Si(100)-(2×1) passivated with one F per dimer atom (two per dimer), etch step (*Ge)2(*GeF)SiF + HF(g) → (*Ge)2SiF2 + *GeHF (HF breaking the Si-Ge dimer bond; Ge in place of three of the site's Si neighbours), surface area of 1.18 nm² per cell by RPBE//r2SCAN+rVV10 (remark: not checked against measurements) → adsorption energy before reaction (negative if bound) -0.04 eV, reaction energy relative to the separated reactants -0.85 eV
alpha-cristobalite SiO2 (101) surface, single silanol coverage 4.9 /nm², reaction O-SiH2(NHtBu)* + NH3 → O-SiH2(NH2)* + tBuNH2 (co-reactant's ligand exchange; following O-H* + SiH2(NHtBu)2 → O-SiH2(NHtBu)* + tBuNH2; the grafted Si is bonded to one O of the surface), A = 1.63 nm² per surface cell by RPBE//r2SCAN+rVV10 (remark: not checked against measurements) → adsorption energy before reaction (negative if bound) -0.34 eV, E(separated products) − E(separated reactants) 0.00 eV, E(separated products, best site found) − E(separated reactants) -0.24 eV